Calculated properties

formula; space group; theory; remark; energy of mixing from HfSe and HfS in the P63/mmc structure [meV/atom]
hexagonal Hf6SeS5; P-62m; DFT (LDA); doubtful: it includes the strain energy of another functional's geometry; 10.01